DFT results

When the initial uptake of HfCl4 after the inhibitor acetic acid (100 Pa; a layer with a one-molecule gap in each cell wherever it stays) on a-Si₃N₄ [4.3 NH₂ + 4.3 NH per nm²] in comparison with a-SiO₂ [4.1 OH per nm²] (precursor at 10 Pa) is calculated with transition-state theory on r²SCAN+rVV10 (no better than guessing on published processes) (remark: this method missed its lab check on sticking probabilities; first steps on ideal surfaces, not a film's selectivity; one patch of a glass that a learned potential made; the slab has a lower form; this approach missed its lab check on selectivity; uptake on Si3N4 may be too high; uptake on SiO2 may be too low), the log10 of the uptake rate on Si3N4 over that on SiO2 (150 °C) is 0.0 and the log10 of the uptake rate on Si3N4 over that on SiO2 (250 °C) is 0.2.